Calculated properties

formula & space group & theory & density of states within about 0.2 eV of the Fermi level [states/eV per atom] & mean Fermi velocity [10⁵ m/s] \\
\hline
AgPt₃ intermetallic & Pmmm, orthorhombic & vdW-DF-C09 & 1.293 & 2.958 \\